Compound; Case; Theory; Shortest bond of N (in its preferred domain) [Å]; Bader charge of N (in its preferred domain) [e]
Ta in place of Hf paired with N in place of O at the 180° domain wall on (010) in polar orthorhombic (Pca21) HfO2; tetragonal mode preserved across the wall, polar layers in registry, q = 0, defect pair at (0, 0, 0) and (0.25, -0.25, 0.25) in the nonpolar parent cell, 3-fold coordinated O site, one pair per 53 Å² of wall; r2SCAN+rVV10; 1.91; -1.61